Calculated properties

At the DFT (r2SCAN) level, an In atom (bonded to 4 O; 3.71 Å from the defect) at an O vacancy (charge +2; the missing O was bonded to 1 In, 2 Ga and 1 Zn; nearest metals Ga at 2.1 Å, In at 2.2 Å, Ga at 2.3 Å, Zn at 2.4 Å and Ga at 3.6 Å) in amorphous InGaZnO4 (cooled at 270 K/ps) (remark: such values missed their lab check, which had only other elements; a learned potential made the glass) shows a nuclear quadrupole interaction constant C_Q(¹¹⁵In) of 213 MHz and a quadrupolar asymmetry parameter η$_Q$ of 0.63.